Calculated properties

Within r²SCAN, Zr3Ni on SiO2 (remark: a learned potential made the glass) is found to have an effective work function (EWF) of 3.48 eV, an electrode work function (WF) after interface cleavage of 3.31 eV and an unrelaxed interfacial separation energy per unit area of 2.70 J/m2.
Within r²SCAN, TaN on Al2O3 (remark: a learned potential made the glass; this method failed a lab check: effective work function on HfO₂) is found to have an effective work function (EWF) of 3.75 eV.
Within r²SCAN, Al3Ta on amorphous ZrO2 (remark: a learned potential made the glass; this method failed a lab check: effective work function on HfO₂) is found to have an effective work function (EWF) of 3.65 eV.
Within r²SCAN, Tc3Ir on amorphous HfO2 (remark: a learned potential made the glass; this method failed a lab check: effective work function on HfO₂) is found to have an effective work function (EWF) of 4.16 eV.
CuTc on ZrO2 was studied in r²SCAN (remark: a learned potential made the glass; this method failed a lab check: effective work function on HfO₂), where its effective work function (EWF) equals 4.12 eV.
Within r²SCAN, Y3Mo on ZrO2 (remark: a learned potential made the glass; this method failed a lab check: effective work function on HfO₂) is found to have an effective work function (EWF) of 3.56 eV.
Pt3V on Al2O3 was studied in r²SCAN (remark: a learned potential made the glass; this method failed a lab check: effective work function on HfO₂), where its effective work function (EWF) equals 4.83 eV.
Sb3Hf on ZrO2 was studied in r²SCAN (remark: a learned potential made the glass; this method failed a lab check: effective work function on HfO₂), where its effective work function (EWF) equals 4.16 eV.
Within r²SCAN, Cr3Rh on SiO2 (remark: a learned potential made the glass) is found to have an effective work function (EWF) of 4.27 eV, an electrode work function (WF) after interface cleavage of 4.22 eV and an unrelaxed interfacial separation energy per unit area of 1.31 J/m2.
Within r²SCAN, Sr3Pd on amorphous HfO2 (remark: a learned potential made the glass; this method failed a lab check: effective work function on HfO₂) is found to have an effective work function (EWF) of 3.27 eV.
Ir3Hf on ZrO2 was studied in r²SCAN (remark: a learned potential made the glass; this method failed a lab check: effective work function on HfO₂), where its effective work function (EWF) equals 4.44 eV.
Within r²SCAN, LuW on ZrO2 (remark: a learned potential made the glass; this method failed a lab check: effective work function on HfO₂) is found to have an effective work function (EWF) of 3.54 eV.
Ir3Ni on amorphous SiO2 was studied in r²SCAN (remark: a learned potential made the glass), where its effective work function (EWF) equals 4.65 eV, its electrode work function (WF) after interface cleavage equals 4.98 eV and its unrelaxed interfacial separation energy per unit area equals 0.487 J/m2.
V3Ni on ZrO2 was studied in r²SCAN (remark: a learned potential made the glass; this method failed a lab check: effective work function on HfO₂), where its effective work function (EWF) equals 4.04 eV.
Pd on amorphous Al2O3 was studied in r²SCAN (remark: a learned potential made the glass; this method failed a lab check: effective work function on HfO₂), where its effective work function (EWF) equals 5.03 eV.
Within r²SCAN, CoV on Al2O3 (remark: a learned potential made the glass; this method failed a lab check: effective work function on HfO₂) is found to have an effective work function (EWF) of 3.98 eV.
Within r²SCAN, Co3Sr on amorphous HfSiO4 (remark: a learned potential made the glass; this method failed a lab check: effective work function on HfO₂) is found to have an effective work function (EWF) of 3.69 eV.
Within r²SCAN, AlSi on ZrO2 (remark: a learned potential made the glass; this method failed a lab check: effective work function on HfO₂) is found to have an effective work function (EWF) of 3.67 eV.
Within r²SCAN, Ba3Ca on HfO2 (remark: a learned potential made the glass; this method failed a lab check: effective work function on HfO₂) is found to have an effective work function (EWF) of 3.22 eV.
Within r²SCAN, Pt3Mo on Al2O3 (remark: a learned potential made the glass; this method failed a lab check: effective work function on HfO₂) is found to have an effective work function (EWF) of 4.97 eV.
Cu3Sc on HfO2 was studied in r²SCAN (remark: a learned potential made the glass; this method failed a lab check: effective work function on HfO₂), where its effective work function (EWF) equals 3.59 eV.
Mo3Cr on HfO2 was studied in r²SCAN (remark: a learned potential made the glass; this method failed a lab check: effective work function on HfO₂), where its effective work function (EWF) equals 3.97 eV.
Within r²SCAN, Pt3Rh on SiO2 (remark: a learned potential made the glass) is found to have an effective work function (EWF) of 5.16 eV, an electrode work function (WF) after interface cleavage of 5.30 eV and an unrelaxed interfacial separation energy per unit area of 0.541 J/m2.
Ti3Pt on HfO2 was studied in r²SCAN (remark: a learned potential made the glass; this method failed a lab check: effective work function on HfO₂), where its effective work function (EWF) equals 3.64 eV.